Simulation summary

Formula & Case & Method & Remark & ΔE$_{seg}$ from a substitutional site in bulk NiSi$_{2}$ (negative = attractive) [eV] \\
\hline
S substituting for Si at the coincidence interface of Si-terminated NiSi2(111) with O-terminated α-quartz SiO2(0001) & substituting for Si 2.2 Å from the interface plane, one solute atom per 0.88 nm², matched at 7:4 surface cells, rotated by 19.1°, SiO2 strained by 2.4% and 2.4% & DFT (r2SCAN) & not checked against measurements; an idealized interface, with no sites tried inside the SiO2; the partner has distorted & -1.17 \\
Sb_Si at the coincidence-site-lattice interface between Si-terminated NiSi$_{2}$(111) and N-terminated TiN(111) & substituting for Si 1.2 Å from the interface plane, one solute atom per 0.88 nm², matched at 7:12 surface cells, rotated by 10.9°, TiN strained by -2.8% and -2.8% & DFT (r2SCAN) & not checked against measurements; an idealized interface, with no sites tried inside the TiN & -1.36 \\